crystal & symmetry & system & method & remark & result \\
\hline
extra oxygen atom in an interstitial position near the boundary between Al₂O₃ (amorphous) and In₂O₃(001) (bixbyite) & - & 2.7 Å into the amorphous Al2O3 from interface 2, bonded to 1 Al + 1 In + 1 O at charge +2, bonded to 3 Al at charge -2 & r²SCAN & one site in one model; a metastable level in HSE06; the glass itself may hold the carrier; its depth differs with its charge; the same calculation in HSE06 missed its lab check & charge-transition level (+1/0) above the valence band edge of bixbyite In₂O₃ 0.48 eV \\
CaAu₂ & Imma & - & r2SCAN with spin–orbit coupling + Boltzmann transport & the same calculation in r2SCAN missed its lab check & λ_a at 295 K, electron mean free path from (ρλ)_a/ρ_ph,a 12.6 nm; electron mean free path λ along b at 295 K, from the ρλ product and the phonon-limited resistivity 11.9 nm; λ_c at 295 K, electron mean free path from (ρλ)_c/ρ_ph,c 11.9 nm; current-weighted average electronic mean free path in the a direction at 295 K 13.3 nm; current-weighted average electronic mean free path in the b direction at 295 K 12.8 nm; c-axis electron mean free path at 295 K (current-weighted average) 12.3 nm \\
a-Ga-Zn-O (cation ratio Ga:Zn = 1:1) & - & O atom (bonded to 2 Ga and 1 Zn; 3.54 Å from the defect) at interstitial H (charge +1; as a hydroxyl; nearest metals Ga at 2.4 Å, Ga at 2.5 Å, Ga at 2.6 Å, Zn at 2.9 Å and Zn at 3.1 Å) & r²SCAN & such values missed their lab check; a learned potential made the glass; includes a lasting rearrangement of the glass & electric quadrupole coupling constant C_Q of the O-17 nucleus 5.28 MHz; η_Q 0.58 \\
amorphous 4:1:1 indium-gallium-zinc oxide & - & O atom (bonded to 4 In; to 3 In without the defect; 3.91 Å from the defect) at an O vacancy (charge +2; the missing O was bonded to 3 In and 1 Ga; nearest metals Ga at 2.3 Å, In at 2.6 Å, In at 2.6 Å, In at 2.6 Å and Zn at 2.7 Å) & LAK on r2SCAN geometries & such values missed their lab check; a learned potential made the glass; the sign means little, as η is near 1 & electric quadrupole coupling constant C_Q of the O-17 nucleus -2.79 MHz \\
HCl* → Cl* + H* bond scission on Si-terminated TaSi₂ (10-12) pre-covered with 5.2 Cl nm⁻² & - & 1.53 nm² cell & rev-vdW-DF2 & not checked against measurements & ΔE_r (each adsorbed species calculated separately) -1.16 eV \\
rearranged amorphous Si₃N₄ with NH₂ and NH groups & - & one impact of a neutral 35 eV Ar atom, incident along the normal, aimed at a point 0.1 Å from the highest Si atom, on a line that passes 0.60 Å from H 0.7 Å above the top and 0.66 Å from N at the top, slab at 0 K, at the moment of the greatest force on the projectile & PBEsol on r2SCAN geometries & not checked against measurements; one trajectory, not a mean; a learned potential made the glass & E_pot − E_pot(slab at rest, projectile at ∞) 9.39 eV \\
amorphous 3:1:2 indium-gallium-zinc oxide & - & O atom (bonded to 3 In and 1 Zn; 3.96 Å from the defect) at interstitial H (charge -1; as H on metal; nearest metals Zn at 1.7 Å, In at 1.9 Å, In at 2.2 Å, In at 2.8 Å and In at 3.2 Å) & LAK on r2SCAN geometries & such values missed their lab check; a learned potential made the glass; usually not the lowest form at this charge & electric quadrupole coupling constant C_Q of the O-17 nucleus 2.36 MHz \\
interphase-boundary diffusion of O along coincidence-matched Mo(110)/N-terminated TiN(111) & - & matched at 14:13 surface cells, rotated by 0.8°, TiN strained by 0.2% and -2.7% & r²SCAN & this method missed its lab check; an idealized interface; the path in the bulk is nearly flat, and its top is unsure & activation energy in the easiest direction minus the bulk value 1.86 eV; activation energy in the easiest direction minus the bulk value, plus the segregation energy -0.30 eV \\
P substituted at Al sites of the Al₃Sc(111)/3C-SiC(111) coincidence interface, Si-terminated on the 3C-SiC side & - & most stable site, one solute atom per 1.16 nm², matched at 4:13 surface cells, rotated by 13.9°, SiC strained by 4.1% and 4.1% & r²SCAN & an idealized interface, with no sites tried inside the SiC & shortest P-Si distance from the solute 2.29 Å; shortest P-Al distance from the solute 2.48 Å; shortest P-Sc distance from the solute 2.74 Å; Bader partial charge of the P impurity atom -2.00 e; Hirshfeld magnetic moment of the P solute 0.00 Bohr magnetons; V_Vor(P solute) 17.7 Å^3 \\
α-aluminum(III) oxide & - & Zn_Al-Hᵢ pair, net spin 0 μB at charge 0 and 1 μB at charge -1, in a metastable form at charge -1 & r²SCAN & one charge is never the lowest (negative U); from an extrapolated curve; such values missed their lab check & Franck–Condon shift d_FC in charge state -1, from the geometry of charge state 0 3.96 eV \\
diffusion of the pair of substitutional Cu and a vacancy on Ru sites in bulk CsCl-type RuAl & - & - & r²SCAN & not checked against measurements & migration energy 2.27 eV \\
gaseous InBr3(C2H4) & - & name: tribromo(ethylene)indium & CCSD(T)//ωB97X-D3(BJ) & not checked against measurements & electron affinity (adiabatic, anion in loosely held pieces) 2.05 eV; vertical photodetachment energy of the anion (loosely associated fragments) 3.39 eV \\
fluorinated (-111)-oriented slab of monoclinic HfO₂ with 18.3 × 10¹⁴ fluorine atoms per cm² & - & ligand transfer F* + CH3COOH → CH3COO* + HF, which hands CH3COO to a top Hf atom (originally bonded to 5 F and 3 O), 1.31 nm² cell & rev-vdW-DF2//r2SCAN+rVV10 & not checked against measurements; includes a rearrangement after desorption; other bonds change too; the ligand ends on another atom; the starting site has a lower form; the surface is metastable, as it has a lower form & product desorption energy -0.13 eV \\
IGZO & R3m & K_In, ordered model, charge -2, no free-carrier scattering, averaged over directions & r2SCAN + T-matrix and Boltzmann transport & this method missed its lab check on dopants that give free carriers; the defect's scattering is probably a little low; the real, disordered material conducts heat much less well & defect concentration n_d that lowers κ_L by 10% at room temperature 7e+19 cm^-3 \\
Mo at the coherent twin boundary of a Σ3 (111)[1-10] symmetric tilt bicrystal of fcc Ir & - & substituting for Ir, 5.21 solute atoms per nm² & PBEsol + Landauer transport & the same calculation in r2SCAN missed its lab check on pure metals' clean boundaries; may not be converged & impurity-induced excess boundary resistance (resistance × area) 0.272 fΩ m²; resistance–area product (RA) 0.369 fΩ m²; average reflection probability R 41.4 %; Landauer conductance per unit cross-sectional area 1.123 ×10¹⁵ S/m² \\
tin-doped tetragonal-phase ZrO₂ (P42/nmc), doping level 6.25% of cation sites & - & clamped to the polar phase's (001) plane at 0% biaxial strain, in its own lowest orientation, one quasi-random Zr30Sn2O64 cell & r2SCAN+rVV10 & - & mean q_B(Sn) 2.58 e; mean q_B(Zr) 2.69 e; mean q_B(O) -1.34 e \\
AlN & F-43m & in tension along [111], other stresses relaxed & r²SCAN & on a k-mesh that may miss the band edges & calculated band gap at 12.5% tensile strain 3.22 eV; calculated band gap at 15% tensile strain 2.94 eV; calculated band gap at 16.2% tensile strain 2.83 eV; calculated band gap at 17.5% tensile strain 2.75 eV \\
a-In-Ga-O (cation ratio In:Ga = 2:1) & - & In atom (bonded to 5 O; 2.95 Å from the defect) at interstitial H (charge +1; as a hydroxyl; nearest metals Ga at 2.2 Å, Ga at 2.5 Å, In at 2.7 Å, In at 2.8 Å and Ga at 2.8 Å) & LAK on r2SCAN geometries & such values missed their lab check, which had only other elements; a learned potential made the glass & ¹¹⁵In NQCC (C_Q) -130 MHz \\
O at the symmetric Σ9 (114)[1-10] tilt GB in W (bcc) & - & interstitial, 2.35 solute atoms per nm² & r²SCAN & - & min. O-W interatomic distance, d_min 2.08 Å; O solute Bader net charge -1.28 e; solute-induced expansion normal to the boundary (relative to the clean boundary) 0.12 Å \\
w-Al₀.₈₆B₀.₁₄N(0001) parallel-plate capacitor (MoSi₂(110) plates, shorted, V = 0) & - & 8 cation planes thick, ordered alloy with zigzag chains of the rarer cation, tetragonal MoSi2 strained to fit the film, abrupt single-domain model, at the interface that the polarization points away from & r2SCAN+rVV10 & not checked against measurements; an electrode reconstructed & area-normalised count of contacts from film aluminum to electrode silicon 3.6 per nm²; shortest Al(film)–Si(electrode) distance 2.71 Å; mean interfacial bond length between film Al and electrode Si 2.74 Å; area-normalised count of contacts from film aluminum to electrode molybdenum 9.0 per nm²; shortest Al(film)–Mo(electrode) distance 2.79 Å; mean interfacial bond length between film Al and electrode Mo 3.07 Å \\
Cr monomer on Ta(110) & - & - & r2SCAN+rVV10 & - & nearest-neighbor Ta distance at the lowest-energy site 2.67 Å; adatom height at the lowest-energy site, relative to the outermost atom of the clean surface 2.05 Å; Bader charge in the ground-state adsorption site 0.05 e; magnitude of the adatom's Hirshfeld magnetic moment (spin only) at the lowest-energy site 4.02 Bohr magnetons \\
sphalerite-structure AlN:(Li,V) with 8.33 at.% Li and 8.33 at.% V relative to all cations & - & stress-free, one quasi-random Al40Li4V4N48 cell & r²SCAN & not checked against measurements; an electronic state is unsure & cell parameter a 4.390 Å \\
diamond cubic elemental silicon & - & C_Si-Sb_Si pair, net spin 1 μB at charge 0 and 0 μB at charge -1 & HISS + one-dimensional multiphonon theory with HSE06 coupling & such values missed their lab check badly, and real capture can be far faster & σ_n(T = 300 K) for direct multiphonon capture of an electron at a defect of charge 0 4.4e-15 cm² \\
reaction Ti(CH3CH(CH2)O)(CH3CH(CH3)O)* → Ti(CH3CH(CH3)O)* + CH3CH(CH2)O* on Si/Ti-terminated Ti5Si3(0001) & - & - & optB88-vdW//rev-vdW-DF2 & the same calculation in rev-vdW-DF2 missed its lab check; the program warned about an electronic state & activation energy (E_a) relative to the adsorbed reactant state 1.61 eV \\